First-principles data

Ag (C2/m), no spin by r²SCAN+rVV10 -> formation energy 0.09 eV per atom
pyrochlore Cd₂Sb₂O₇(331) surface by DFT (r2SCAN) (remark: may be polar) -> specific surface energy 1.69 J m⁻²
La3Ga5NbO14 (C2) by hybrid DFT (HSE06) -> theoretical direct band gap 1.94 eV
Mg₁₂FeO₁₃ (R3̄) by r²SCAN+U -> mass density 3.79 g/cm³, energy above the convex hull of competing phases 5 meV/atom
Al₂SiSe (I4̄2d) by hybrid DFT (HSE06) -> magnetization M 0.00 μB per atom
K3Ga3As4O12 (I-43d) by hybrid DFT (HSE06) -> theoretical direct band gap 5.45 eV
Rh₆InAl₄Sn (Immm) by DFT (r2SCAN) -> average volume per atom 14.5 Å3/atom
chalcopyrite BeCN2 (I-42d), (110) surface by DFT (r2SCAN) -> specific surface energy 1.80 J m⁻²
Sn9Te8 (P4/m) by r²SCAN+rVV10 -> average volume per atom 33.4 Å3/atom
CuPS (Pbcn) by hybrid DFT (HSE06) -> theoretical band-gap energy 1.29 eV
AgTaMoS4 (Cmcm) by DFT (r2SCAN) -> formation energy -0.93 eV per atom
Pm₂Cd₃F₁₂ (P3̄) by r²SCAN+rVV10 -> mass density 6.59 g/cm³, energy above the convex hull of competing phases 14 meV/atom